Simulation summary

DFT-HSE06 gives molybdenum trioxide in R3m, rhombohedral a theoretical band gap of 3.3 eV. As measured, MoO3 (Pnma) has an optical gap of 3.05 eV.

DFT-r2SCAN predicts that HgZnAsCl in Pna2_1, orthorhombic has a theoretical band gap of 2.5 eV.

DFT-HSE06 predicts that HgZn2Te2I2 in P-4m2 has a theoretical band gap of 1.9 eV.

DFT-HSE06 predicts that Hg2SiSe4 in I-4, tetragonal has a theoretical band gap of 1.7 eV.

DD-r2SCANH predicts that KLiO2 in P6_3/mmc, hexagonal has a theoretical band gap of 5.8 eV.

DD-RSH-CAM predicts that AlBN2 in I-42d, tetragonal has a theoretical band gap of 5.0 eV.

r2SCAN+rVV10 gives bismuth diselenide in C2/m, monoclinic a theoretical band gap of 0.9 eV.

DFT-HSE06 gives lanthanum heptatantalate in Amm2, orthorhombic a theoretical band gap of 4.0 eV.

DFT-HSE06 gives sulvanite-type Cu3NbTe4 a theoretical band gap of 1.6 eV.

DFT-r2SCAN gives ZrHg3 in Pm-3m, cubic a theoretical band gap of 0.0 eV. As measured, it has a band gap of 0 eV (a metal, no gap).

DFT-HSE06 gives Pb7Bi4Te11Se2 in P-1, triclinic a theoretical band gap of 1.1 eV.

DFT-HSE06 predicts that LaIr4Sn2GeSb9 in P1, triclinic has a theoretical band gap of 0.5 eV.